Simulation summary

tetradymite-type Sb2SeTe2 was studied in vdW-DF3-opt2, where its lowest Γ-point phonon frequency excluding acoustic modes (imaginary reported as negative) equals 44.93 cm^-1.